crystal  case  functional  remark  +1/-1 CTL relative to the ZnO VBM [eV]
interstitial H near the interface of amorphous Al2O3 on ZnO(11-20)  z = 4.2 Å into a-Al₂O₃ (z = 0 at interface 2), nearest bonded atoms 1 O at q = +1 and 1 Al at q = -1  r2SCAN meta-GGA  one site in one model; one charge is only metastable; includes a wider rearrangement of the stack; not converged with the cell's size; the same calculation in HSE06 missed its lab check  2.79